When orthorhombic perovskite NaMnF3 is calculated with r²SCAN with spin–orbit coupling, the mL(Mn) with spins along the c direction is 0.002 Bohr magnetons and the orbital moment μL of Mn for b-axis magnetisation is 0.002 Bohr magnetons.
We ran r²SCAN with spin–orbit coupling on Hf4CoGa intermetallic (P4/mcc, tetragonal) and found that its mL(Co) with spins along the c direction is 0.015 Bohr magnetons and its Co orbital moment for magnetization along the a axis is 0.015 Bohr magnetons.
When the chromium vanadium telluride Cr2VTe4 (C2/m, monoclinic) is calculated with r²SCAN with spin–orbit coupling, the orbital contribution to the Cr magnetic moment with spins oriented along [1 0 0.52] is 0.019 Bohr magnetons, the orbital contribution to the V magnetic moment with spins oriented along [1 0 0.52] is -0.035 Bohr magnetons and the orbital moment μL of Cr for b-axis magnetisation is 0.021 Bohr magnetons.
We ran r²SCAN with spin–orbit coupling on CrMn2Ni9 (P4/mmm) and found that its mL(Cr) with spins along the c direction is 0.009 Bohr magnetons, its mL(Mn) with spins along the c direction is 0.013 Bohr magnetons, its Cr orbital moment for magnetization along the a axis is 0.009 Bohr magnetons and its Mn orbital moment for magnetization along the a axis is 0.013 Bohr magnetons.
When the scandium iron germanide Sc2Fe3Ge (P63/mmc, hexagonal) is calculated with r²SCAN with spin–orbit coupling, the mL(Fe) with spins along the c direction is 0.049 Bohr magnetons and the Fe orbital moment for magnetization along the a axis is 0.045 Bohr magnetons.
When Cr2Pd9Pt intermetallic (P4/mmm, tetragonal) is calculated with r²SCAN with spin–orbit coupling, the mL(Cr) with spins along the c direction is 0.002 Bohr magnetons and the Cr orbital moment for magnetization along the a axis is 0.009 Bohr magnetons.
We ran r²SCAN with spin–orbit coupling on CrRhAl5 intermetallic (P4/mmm, tetragonal) and found that its mL(Cr) with spins along the c direction is -0.003 Bohr magnetons and its Cr orbital moment for magnetization along the a axis is -0.009 Bohr magnetons.
When the potassium yttrium chromium chloride KYCrCl6 (C2/c, monoclinic) is calculated with r²SCAN with spin–orbit coupling, the orbital moment μL of Cr for b-axis magnetisation is -0.008 Bohr magnetons.